DFT results

Formula, Space group, Case, Functional, Remark, E_f [eV]
tetragonal lithium peroxide (LiO), P4₂/mnm, "neutral O vacancy (V_O), supercell size: 32 atoms, chemical potential limit: Li-rich", HSE06, doubtful: it includes the strain energy of another functional's geometry, -2.12
tetragonal ZrFe₄Al₈, I4/mmm, "neutral antisite Fe on the Al sublattice (Fe_Al) (12-fold site), pure-element reservoirs, 26-atom supercell", GGA-PBEsol, -, 0.44
hexagonal LuNbN₂, P6₃/mmc, "neutral Nb vacancy (V_Nb), pure-element reservoirs, 32-atom supercell", vdW-DF2, doubtful: it includes the strain energy of another functional's geometry, 3.90
SrCaIr2Si2, P4mm, "neutral Ir-on-Si antisite (site 2 of 2), 24-atom cell, from the pure elements", LDA, doubtful: it includes the strain energy of another functional's geometry, 2.90
monoclinic Cd₄Hg₂Se₃Te₃, Pm, "neutral Hg vacancy (V_Hg) (site 2 of 2), pure-element reservoirs, 24-atom supercell", r²SCAN, -, 1.91
cubic CuZnBi, F4̄3m, "neutral Cu vacancy (V_Cu), pure-element reservoirs, 24-atom supercell", r²SCAN, doubtful, -0.18
monoclinic AuAg₃, C2/m, "neutral Ag vacancy (V_Ag) (next to 9 Ag and 3 Au), supercell size: 36 atoms, chemical potential limit: Ag-rich", r²SCAN, -, 0.77
orthorhombic Sr₂CdAs₂, Cmc2₁, "neutral As vacancy (V_As) (8-fold site), pure-element reservoirs, 30-atom supercell", AM05, doubtful: it includes the strain energy of another functional's geometry, 2.86
rhombohedral Li₅Tl₂, R3̄m, "neutral Li vacancy (V_Li) (site 1 of 3), supercell size: 28 atoms, chemical potential limit: Li-rich", GGA-PBEsol, -, 0.83
monoclinic Mg₃Ga₂GeO₈, Cm, "neutral Ga vacancy (V_Ga) (site 1 of 2), pure-element reservoirs, 28-atom supercell", r²SCAN, -, 9.24
monoclinic Hf₅C₃Sn₂, C2/m, "neutral Sn vacancy (V_Sn), pure-element reservoirs, 30-atom supercell", PET-OMAD-S (machine-learned potential), -, 2.36
MgPd2Cu, P4/mmm, "neutral Mg vacancy, 32-atom cell, from the pure elements", HSE06, doubtful: it includes the strain energy of another functional's geometry, 2.57
cubic ordered Hf₀.₅Zr₀.₅Al₂, F4̄3m, "neutral Hf vacancy (V_Hf), pure-element reservoirs, 24-atom supercell", LAK, doubtful: it includes the strain energy of another functional's geometry, 2.71
monoclinic Mn₂SnS₆, C2/m, "neutral S vacancy (V_S) (next to 1 Mn and 2 Sn), pure-element reservoirs, 27-atom supercell", r2SCAN+rVV10, -, 1.80
cubic Ti₆Ga₂O, Fm3̄m, "neutral O self-interstitial (Oᵢ), pure-element reservoirs, 36-atom supercell", r2SCAN+D3(BJ), -, -3.14
rhombohedral ordered In₀.₆₂₅Al₀.₃₇₅As₀.₅Sb₀.₅, R3m, "neutral O in an interstitial position (Oᵢ), pure-element reservoirs, 48-atom supercell", MACE-MPA-0 (machine-learned potential), -, -0.99